With rev-vdW-DF2, we obtain for N/NiSi(111) (Ni–Si-terminated surface) (axes b < a < c, the most weakly bound atom of an adsorbed layer of 5.2 N atoms/nm² (4 per cell), with the others left on the surface, most stable site) (remark: the layer reconstructs the surface, and other reconstructions may be lower) a N vib. freq. (fixed host, min. of 3 modes) of 506 cm^-1, a ν_mid(N) (middle of 3 modes, fixed host) of 559 cm^-1 and a wavenumber ν̃ of the highest of three localised nitrogen vibrations in a static lattice of 606 cm^-1. With r2SCAN, we obtain for rhodium interstitial in amorphous HfSiO4 (charge +1, mean over cells' lowest sites) (remark: a learned potential made the glass) a QTAIM charge of Rh of 0.73 e and a net spin moment of 2 Bohr magnetons. Calculations on (Gd,Ti):Hf0.5Zr0.5O2, tetragonal P42/nmc, 12.5% Gd plus 6.25% Ti cation-site substitution with compensating vacancies on 3.12% of O sites (stress-free, one quasi-random Hf13Zr13Gd4Ti2O62 cell) with HSE06 on r²SCAN+rVV10 geometries (remark: the same calculation in r2SCAN+rVV10 missed its lab check; the polar phase is strongly distorted; the tetragonal cell is distorted, and is tetragonal only on average) yield a total energy difference with respect to the polar Pca2_1 polymorph of -24.3 meV per formula unit. With LAK on r²SCAN geometries, we obtain for an O atom (bonded to 4 In and 1 Zn; 2.93 Å from the defect) at an O vacancy holding one H (charge +1; as H on metal; the missing O was bonded to 2 In and 2 Zn; nearest metals Zn at 1.8 Å, In at 2.2 Å, Zn at 2.6 Å, In at 3.1 Å and Ga at 3.1 Å) in amorphous In-Ga-Zn oxide (In:Ga:Zn = 3:1:1) (remark: such values missed their lab check; a learned potential made the glass) a ¹⁷O quadrupolar coupling constant C_Q of 2.41 MHz. With PBE0-D3(BJ)//ωB97X-D3(BJ), we obtain for the gas-phase dissociative electron attachment e⁻ + InMe2(AsH3) → InMe2⁻ + AsH3 (remark: not checked against measurements) a thermochemical threshold E_th(0 K) of -0.94 eV. Calculations on an isolated pair of neutral Si and Ar atoms (lowest electronic state found, the interaction energy over the bare nuclei's repulsion) with scalar-relativistic r²SCAN (remark: not checked against measurements) yield a V(r)/[Z₁Z₂e²/(4πε₀r)] at a separation of 0.15 Å of 0.377, a V(r)/[Z₁Z₂e²/(4πε₀r)] at a separation of 0.2 Å of 0.290, a V(r)/[Z₁Z₂e²/(4πε₀r)] at a separation of 0.25 Å of 0.228, a V(r)/[Z₁Z₂e²/(4πε₀r)] at a separation of 0.3 Å of 0.186, a V(r)/[Z₁Z₂e²/(4πε₀r)] at a separation of 0.35 Å of 0.157 and a V(r)/[Z₁Z₂e²/(4πε₀r)] at a separation of 0.4 Å of 0.131. Calculations on the gas-phase dissociative electron attachment e⁻ + HfMeCl3 → HfCl3 + CH3⁻ with r²SCAN-D4//ωB97X-D3(BJ) (remark: not checked against measurements) yield a thermochemical threshold E_th(0 K) of 3.33 eV. Calculations on the gas-phase reaction Ru(allyl)2(CO)2 + NH3 → Ru(allyl)(NH2)(CO)2 + propene with transition-state theory on r²SCAN-D4//PBE0-D3(BJ) (remark: not checked against measurements; the saddle lies below the separated products; the barrier from the reactants' complex may be much higher) yield a log10 of the pseudo-first-order rate constant in s⁻¹ at 100 Pa of co-reactant and 200 °C of -3.2, a log10 of the pseudo-first-order rate constant in s⁻¹ at 100 Pa of co-reactant and 300 °C of -2.2 and a log10 of the pseudo-first-order rate constant in s⁻¹ at 100 Pa of co-reactant and 400 °C of -1.6. Calculations on the reaction CH3C(CH2)CH2* → tmm* + H* on Mo/N-terminated β-Mo2N(001) (tmm: trimethylenemethane) with harmonic transition-state theory on optB88-vdW//rev-vdW-DF2 (remark: the same calculation in rev-vdW-DF2 missed its lab check on barriers) yield a log10 of the forward rate coefficient in s⁻¹ at 200 °C of 9.9, a log10 of the forward rate coefficient in s⁻¹ at 300 °C of 10.4 and a log10 of the forward rate coefficient in s⁻¹ at 400 °C of 10.7. Calculations on an O atom (bonded to 1 In, 2 Ga and 1 Zn; 2.92 Å from the defect) at an O vacancy holding two H (charge 0; as two H on metals; the missing O was bonded to 1 In, 1 Ga and 1 Zn; nearest metals Ga at 1.9 Å, Zn at 2.3 Å, In at 2.5 Å, Ga at 2.8 Å and Ga at 3.1 Å) in amorphous InGaZnO4 with r2SCAN (remark: not checked against measurements; a learned potential made the glass; includes a lasting rearrangement of the glass; with the core hole its sign may differ) yield an O 1s binding energy shift without final-state effects, relative to the O average in the defect-free film of -0.19 eV and an O 1s binding energy shift without final-state effects, relative to the same atom in the absence of the defect of -0.12 eV. With r²SCAN+rVV10//rev-vdW-DF2, we obtain for the reaction SiH2Cl2* → SiHCl2* + H* on Si-terminated CoSi2(111) precovered with 5.4 SiCl per nm² (1.12 nm² cell) (remark: not checked against measurements) a reaction energy for separately adsorbed reactants and products of -0.48 eV. Calculations on interstitial H near the monoclinic HfO2(001)/amorphous SiO2 interface (0.9 Å into the amorphous SiO2 from interface 1, bonded to 1 O at charge +1, bonded to 1 Si at charge -1) with HSE06 (remark: one site in one model; a metastable level; the H stays a proton, with its electrons on the stack's own atoms; this method missed its lab check; includes rebonding) yield an ε_vert(0→-1) − E_VBM(monoclinic HfO2) of 5.90 eV, an energy gained by relaxing the defect in charge state -1 from the geometry of charge state 0 of 3.13 eV, an ε_vert(-1→0) − E_VBM(monoclinic HfO2) of 0.36 eV, an energy gained by relaxing the defect in charge state 0 from the geometry of charge state -1 of 2.41 eV and a mass-weighted distortion ΔQ (0/-1) of 3.9 amu^½ Å. With rev-vdW-DF2, we obtain for OC(O)C(O)CC(O)O(a) → OC(O)CC(O)CO(a) + O(a) on the Cu(111) facet (remark: not checked against measurements) a reaction energy for separately adsorbed reactants and products of 0.91 eV. With scalar-relativistic MP2, we obtain for an isolated neutral Cr–Ru atom pair (lowest electronic state found, spin-unrestricted) (remark: less sure, as one determinant describes the pair poorly; unlike r2SCAN's) a net number of unpaired spins at a separation of 1.4 Å of 0.00, a net number of unpaired spins at a separation of 1.5 Å of 0.00, a net number of unpaired spins at a separation of 1.6 Å of 0.00 and a net number of unpaired spins at a separation of 1.8 Å of 0.00. Calculations on Ta(NH3)I4* isomerization to Ta(NH2)(HI)I3* on ε-TaN(10-11) (N termination) with harmonic transition-state theory on rev-vdW-DF2 (remark: this method missed its lab check on barriers; only an estimate, as no saddle converged) yield a log10 of the forward rate coefficient in s⁻¹ at 200 °C of -5.7, a log10 of the forward rate coefficient in s⁻¹ at 300 °C of -2.4, a log10 of the forward rate coefficient in s⁻¹ at 400 °C of 0.0 and a lg(k_rev/s⁻¹) at 300 °C of 6.1. With RPBE, we obtain for a Ni adatom on W(100) (remark: the same calculation in r2SCAN+rVV10 missed its lab check on metal adatoms) an E_ad, free-atom reference (negative for exothermic adsorption) of -4.581 eV.